Calculated properties

* tetragonal Ag2SrZn2 (space group I4/mmm): r2SCAN meta-GGA mean density of states in a window of roughly ±0.2 eV centred on E_F 0.431 states/eV per atom
* cubic CaIr2 (space group Fd-3m), same cell size and shape as SrIr2: DFT-LDA mean density of states in a window of roughly ±0.2 eV centred on E_F 1.117 states/eV per atom